r²SCAN, static, by perturbation theory run on NaC5AsO [R3m] finished: static Kurtz–Perry effective NLO coefficient dKP = 12.42 pm/V, static SHG d_max (parallel polarizations) = 27.10 pm/V
r²SCAN, static, by perturbation theory run on RbPbNb3MoO12 [R3m] finished: static Kurtz–Perry effective NLO coefficient dKP = 19.71 pm/V, static SHG d_max (parallel polarizations) = 25.24 pm/V